DFT results

LDA predicts that the iron aluminum germanide Fe3Al2Ge [P-3m1, trigonal] (remark: without LO-TO splitting) has an ω_max(Γ) of 392 cm^-1.
SevenNet-l3i5 (machine-learned potential) gives intermetallic TaNbMo12 [R-3, rhombohedral] (+1.5% (0001) biaxial strain, out-of-plane dimension fixed) a strain energy of 12.32 meV per atom and an average in-plane stress (tensile positive) of 7.813 GPa.
PET-OMat-S (machine-learned potential) gives the lanthanum manganese antimonide La3MnSb5 [P63/mcm, hexagonal] an average volume per atom of 27.8 Å3/atom.
PBEsol predicts that alpha-N4Si3 (strained +3.6% in shear between [0001] and [11-20]) (remark: doubtful) has a hole conductivity effective mass (directional harmonic mean) of 1.352 m0.
PBEsol gives B3Ga4P7 [Imm2, orthorhombic] (using the Al4B3P7 cell parameters) an electron effective mass m* of 0.33 m0.
LDA gives the magnesium cadmium zinc sulfide MgCdZn2S4 [R3m, rhombohedral] (+1.5% equibiaxial strain in (0001)) a calculated bandgap of 1.59 eV.
HSE06+D3 gives C4H20Cl6Ir2O6 [P-1] (+3% uniaxial strain along [100]) a longest C bond length in the first coordination shell of 1.091 angstrom and an avg. transverse strain εT of -0.601 %.
PBEsol+DMFT gives the scandium vanadium chromium oxide ScVCr2O6 [R3, rhombohedral] (remark: not the ground state) a largest long-lived d-shell local moment in the paramagnetic state of 2.898 μ_B and a largest equal-time local magnetic moment of any d shell of 3.041 μ_B.
r²SCAN gives intermetallic Sc3Pd2Al4 [P-6, hexagonal] an average DOS within approximately ±0.2 eV of the Fermi level of 0.344 states/eV per atom.
HSE06 predicts that ZrPd2CoSi4 [Pm] (remark: doubtful: it includes the strain energy of another functional's geometry) has an E_f of -0.51 eV per atom.
PET-OMAD-S (machine-learned potential) predicts that the magnesium beryllium selenide MgBe3Se4 [P-43m, cubic] has a bulk modulus of 67 GPa.
PBEsol predicts that K2SSeTeZn2 [Cm, monoclinic] has an electron effective mass m* of 0.22 m0.
TASK gives the barium bismuth oxide BaBi2O4 [Fd-3m, cubic] a calculated bandgap of 2.61 eV.
PBEsol gives intermetallic ScZr2Au3Al3 [Amm2, orthorhombic] (using the ScZr2Cu3Al3 cell parameters) an average DOS within approximately ±0.2 eV of the Fermi level of 0.383 states/eV per atom.
PET-MAD-S 1.6 (machine-learned potential) gives intermetallic Pd7Au [Fm-3m, cubic] a GH of 37.35 GPa, a polycrystalline Young's modulus (Hill) of 104.0 GPa, an elastic tensor component C11 of 186.2 GPa, an elastic tensor component C12 of 148.0 GPa, an elastic tensor component C44 of 58.36 GPa and a Poisson's ratio (Voigt–Reuss–Hill average) of 0.392.
HSE06 predicts that the calcium titanium lead oxide CaTiPb2O6 [P4mm, tetragonal] (+1.5% equibiaxial strain in (001)) has a calculated bandgap of 1.70 eV.